DFT results

- MoO2(ads) → MoO(ads) + O(ads) on Mo3Si(110) (Si termination, Si precoverage 14.8 nm⁻²), simulation cell of 1.35 nm² in the surface plane: harmonic transition-state theory on optB88-vdW//rev-vdW-DF2 (remark: the same calculation in rev-vdW-DF2 missed its lab check on clean surfaces' barriers; the surface itself rearranges; an adsorbed state may be short-lived; the layer has a lower arrangement that the search missed; the saddle has no imaginary mode on a rigid slab; a lower path, on which other bonds change too, may exist; the barrier may be too low, as DFT didn't follow the whole path) common logarithm of the rate constant of the back reaction in s⁻¹ per site, at 300 °C and unit coverages 0.2
- the reaction Ir(Cp)* → Ir(cyclo[CCHCHCHCH])* + H* on Ir(211): harmonic transition-state theory on rev-vdW-DF2 (remark: this method missed its lab check on barriers; an adsorbate's ring lies on the surface, and has nearly left its metal) common logarithm of the rate constant of the back reaction in s⁻¹ per site, at 300 °C and unit coverages 5.7
- the reaction Al(C2H5)3* + Ti(CH3)Cl3* → Al(C2H5)3Cl* + Ti(CH3)Cl2* on Al-terminated Al3Ti(110): harmonic transition-state theory on r2SCAN+rVV10//rev-vdW-DF2 (remark: the same calculation in rev-vdW-DF2 missed its lab check on barriers; may include the slab's own magnetism; the path's real top is probably higher; only an estimate, as no saddle converged; a reactant or product has no intact minimum) common logarithm of the rate constant of the back reaction in s⁻¹ per site, at 300 °C and unit coverages 5.2
- surface Al(CH3)3 splitting into Al(CH3)2 and CH3, all adsorbed, on Al-terminated θ-CuAl2(001) precovered with 2.2 hfac per nm², 1.83 nm² cell, hfac: hexafluoroacetylacetonate: harmonic transition-state theory on r2SCAN+rVV10//rev-vdW-DF2 (remark: the same calculation in rev-vdW-DF2 missed its lab check on clean surfaces' barriers; the layer rearranges into a lower form than its reference; the surface itself rearranges; the layer has a lower arrangement that the search missed; counts from the reactant's rearranged layer; the search may have missed a lower arrangement of the layer) common logarithm of the rate constant of the back reaction in s⁻¹ per site, at 300 °C and unit coverages 2.9
- reaction Rh(cyclo[CH2CH2CHCHCH2CHCHCH])(EtCp)* → Rh(EtCp)* + cyclo[CH2CH2CHCHCH2CHCHCH]* on Rh(100): harmonic transition-state theory on optB88-vdW//rev-vdW-DF2 (remark: the same calculation in rev-vdW-DF2 missed its lab check on barriers; close to its periodic image, so may depend on the cell's size; the barrier may be far too high, as the path may not begin at the reactant's lowest pose; the path may not begin at the reactant's pose; DFT didn't follow the whole path; the saddle is mainly another motion than the bond's breaking) common logarithm of the rate constant of the back reaction in s⁻¹ per site, at 300 °C and unit coverages 1.1
- reaction Al(CH3CH(CH2)CH3)3* + ZrCpCl3* → Al(CH3CH(CH2)CH3)3Cl* + ZrCpCl2* on Al-terminated D023-ZrAl3(110): harmonic transition-state theory on rev-vdW-DF2 (remark: this method missed its lab check on barriers; only an estimate, as no saddle converged; a reactant or product has no intact minimum) common logarithm of the rate constant of the back reaction in s⁻¹ per site, at 300 °C and unit coverages 5.4
- reaction Ru(Cp)* + O* → Ru(cyclo[CCHCHCHCH])* + OH* on Ru(10-11): harmonic transition-state theory on optB88-vdW//rev-vdW-DF2 (remark: the same calculation in rev-vdW-DF2 missed its lab check on barriers; an adsorbate's ring lies on the surface, and has nearly left its metal) common logarithm of the rate constant of the back reaction in s⁻¹ per site, at 300 °C and unit coverages 3.7
- elementary step SiH2Cl2* → SiH2Cl* + Cl* on TaSi2(10-12) (Si termination) with N(CH3)2 pre-adsorbed at 3.9 per nm², simulation cell of 1.53 nm² in the surface plane: harmonic transition-state theory on optB88-vdW//rev-vdW-DF2 (remark: the same calculation in rev-vdW-DF2 missed its lab check on clean surfaces' barriers; the layer rearranges into a higher form than its reference, and a lower one may exist; further bonds break past the saddle) common logarithm of the rate constant of the back reaction in s⁻¹ per site, at 300 °C and unit coverages 2.4, log10 of the reactive sticking coefficient at 300 °C, neglecting site blocking by the layer -8.8